Computed values

- tetragonal BaPdIn2Sn intermetallic (space group I4mm, tetragonal), (112)-oriented surface, top layer Pd, then BaIn2 and, on the other side, top layer Sn, then BaIn2: r2SCAN meta-GGA average surface formation energy 0.67 J/m^2, mean direction-averaged surface stress (tensile positive) 0.5 N/m
- Ba2CaBi2 (space group Cmc21), La on Ba's site, site 4a at 0 0.04 0: DD-RSH-CAM donor level (+/0) above E_v 1.45 eV, donor level (+/0) below E_c 0.02 eV
- monoclinic Zr8O3N (space group C2/m, monoclinic), (001)-oriented surface, top layer 2 O, then 2 Zr and, on the other side, top layer 2 Zr, then 2 Zr and ON: r2SCAN meta-GGA average surface formation energy 1.88 J/m^2, mean direction-averaged surface stress (tensile positive) 0.4 N/m
- LiNbO3-type zinc metastannate, (0001)-oriented surface, top layer half a layer of Sn, then 3 O and, on the other side, top layer half a layer of Sn, then Zn: r2SCAN meta-GGA average surface formation energy 1.99 J/m^2, mean direction-averaged surface stress (tensile positive) -0.6 N/m